First-principles data

Task: estimate the r²SCAN result for Ba4Nb14O23 [Cmmm] (remark: has imaginary modes; without LO-TO splitting).
Answer: top zone-centre optical mode 639 cm^-1

Q: What does r2SCAN + SOC give for hole-type charge carriers in Ga$_{3}$VO$_{7}$ [R3m, rhombohedral]?
A: The thermoelectric power at 300 K and a carrier density of 1e+18 cm⁻³ is 699 μV K⁻¹, the thermoelectric power at 300 K and a carrier density of 1e+19 cm⁻³ is 501 μV K⁻¹, the thermoelectric power at 300 K and a carrier density of 1e+20 cm⁻³ is 305 μV K⁻¹ and the thermoelectric power at 300 K and a carrier density of 1e+21 cm⁻³ is 126 μV K⁻¹.